First-principles data

Crystal; Space group; Theory; Result
Cs2LiVF6; C2/m; r2SCAN+U; "spin splitting between the valence band edges 3.45 eV; fully spin-polarised energy range at the bottom of the conduction band 1.23 eV"
BLaNi₂Ru; P4/mmm, No. 123; r2SCAN; "R at λ = 450 nm 54 %; R at λ = 550 nm 54 %; R at λ = 633 nm 53 %; R at λ = 650 nm 52 %"